Calculated properties

Compound  Space group  System  experiment  Theory  Remark  Result
C  R-3m, No. 166  As_C center, +0.5% (111) epitaxial strain, dopant fraction 1/32  -  DFT-PBEsol  -  ΔE_sub 9.60 eV
wurtzite MgSe  -  (11-20) surface plane, film 8.4 angstroms in thickness  -  DFT-PBE  -  E_vac − E_CBM 3.76 eV
WSe2  -  sheet  -  DFT-r2SCAN  -  E_vac − E_CBM 3.69 eV
Ga5P3As2  R3m  -  -  DFT-r2SCAN  -  ΔE_f -0.49 eV atom⁻¹
Ta5NbN6  Cm, No. 8  Zr_Ta center (site 4 of 4), 1 in every 10 substituted  -  DFT-PBEsol  -  ΔE_sub -1.17 eV
fcc Co  -  -  saturation moment per atom 1.7 μB (fcc, approximate value)  revTPSS  -  magnetic moment 1.68 μB per atom
tetragonal ZrO2  -  Y_Zr center, 1 in every 8 substituted  -  PBE0  doubtful: the moment doesn't fit the electron count, so bands are partly filled on this k-mesh  calculated occupied-unoccupied gap 0.000 eV; total magnetic moment per cell 0.502 Bohr magnetons; maximum local spin moment 0.043 Bohr magnetons
Sr2H3I  P-3m1, No. 164  -  -  r2SCAN+D3(BJ)  -  calculated largest energy gap near the Fermi level 2.599 eV; calculated occupied-unoccupied gap 2.599 eV
SrGa2H2  P-3m1, No. 164  Ba_Sr center, 1 in every 8 substituted  -  DFT-PBE  -  unit-cell edge length a 4.451 Å; length of lattice vector c 4.769 Å; average bond length at the dopant site (6 nearest neighbors) 2.709 Å; volume change per atom 1.473 %
Tl4In4ICl3Br4  I4mm, No. 107  -  -  DFT (LDA)  doubtful: the cell and its end members may not have kept one structure  excess enthalpy over a mechanical mixture of P4mm TlInClBr and P4mm TlInIBr 8.202 meV per atom
HfZrO4  -  slab model of the (010) surface, ~7 Å slab cut parallel to the {100} planes of the tetragonal parent structure  -  DFT-PBEsol  -  E_vac − E_CBM 2.36 eV
GeP  C2/m, No. 12  two-dimensional (2D) nanosheet, 2 ML  -  PBE+D3(BJ)  -  IP 4.92 eV
CuZn  R-3m, No. 166  Zn_Cu⁰ center, 32-atom supercell, Cu-rich conditions  -  DFT-PBEsol  -  defect formation enthalpy ΔH_f 0.15 eV
HT-clinoenstatite MgSiO3  -  N_O center (3-fold site), dopant: N, 8.33%  undoped MgSiO3 (enstatite, Pbca): band gap 8.8 eV (300 K, normal-incidence specular reflectance)  HSE06@PBE  doubtful  calculated largest energy gap near the Fermi level 2.975 eV
zinc blende BP  -  (110) surface plane, film 11.2 angstroms in thickness  -  rev-vdW-DF2  doubtful: it includes the strain energy of another functional's geometry  specific surface energy 2.24 J m⁻²
LuAlO3  R3c  -  -  PBE0  -  calculated bandgap energy 7.47 eV
Cr3GeN  P-42_1m, No. 113  (100) surface plane, film 10.6 angstroms in thickness  -  DFT-PBEsol  doubtful: it includes the strain energy of another functional's geometry  specific surface energy 2.44 J m⁻²
CaAl2Si2  P-3m1  (11-20) surface, 4.1 Å film  -  DFT-PBEsol  -  E_vac − E_CBM 3.71 eV
HfZr3O8  Immm, No. 71  (001) surface plane, film 6.9 angstroms in thickness  -  DFT-r2SCAN  -  calculated bandgap energy 4.29 eV
Se  Pbam, No. 55  (110) surface plane, film 10.9 angstroms in thickness  Se (grey, P3121): work function 5.9 eV  r2SCAN+D4  -  E_vac − E_F 5.05 eV
L12 TiZn3  Pm-3m, No. 221  (111) surface plane, film 11.1 angstroms in thickness  -  DFT-r2SCAN  -  E_vac − E_F 3.89 eV
Ta5NbC3  P1, No. 1  Nb_C⁰ center (next to 1 Nb and 5 Ta), simulation box of 36 atoms  -  DFT-PBEsol  -  electronic DOS in a window of about ±0.4 eV centered on the Fermi energy 0.438 states/eV per atom
Zr3Ti2VC6  C2/m, No. 12  -  -  DFT-PBE  -  ΔE_f -0.78 eV atom⁻¹
Sr3Zn4Sb4  C2/m, No. 12  Sb_Zn⁰ center, simulation box of 33 atoms  -  DFT-PBEsol  -  electronic DOS in a window of about ±0.4 eV centered on the Fermi energy 0.333 states/eV per atom